a free-standing (001) film of 6 cation layers cut from monoclinic (P21/c) HfO2, with 2 × (O replaced by NH) on each face per 26 Å² cell
functional: one-shot HSE06 on r²SCAN+rVV10 orbitals and geometries
remark: not checked against measurements; sensitive to the arrangement of H
ΔIP vs. bare film (bulk VBM reference, mean of both surfaces): -1.95 eV

t-Hf0.5Zr0.5O2 (110) slab in vacuum (P42/nmc, 4 cation layers), indexed on a 3.6 × 3.6 × 5.2 Å cell, Hf and Zr in alternate planes, with 2 H2O taken up on each face per 26 Å² cell
functional: one-shot HSE06 on r²SCAN+rVV10 orbitals and geometries
remark: not checked against measurements; the bare film was held to its symmetry; sensitive to the arrangement of H
ΔIP vs. bare film (bulk VBM reference, mean of both surfaces): -2.41 eV